PBEsol predicts that dicalcium ruthenate (Cmce) (+1.5% strain along the [010] axis, no transverse cell relaxation) has a net magnetic moment μ of 0.18 μB/atom.